Calculations on the band of the bend of NH bonded to N and Ru (the lower in wavenumber of 2 such; one mode per cell) at the reacting site after the step O-Ru(EtCp)* + N2H4 → O-Ru(NHNH2)* + EtCpH (earlier: Ru(EtCp)(dmpd) binds at O-H and loses dmpd as Hdmpd; dmpd = 2,4-dimethylpentadienyl) on α-cristobalite SiO2(101) with 4.9 single silanols per nm² (1.6 nm² cell) with r²SCAN+rVV10 (remark: such values missed their lab check in r2SCAN+rVV10; the product may have lower forms) yield a harmonic wavenumber of 785 cm-1 and a harmonic freq. (deuterated, H → D) of 598 cm-1.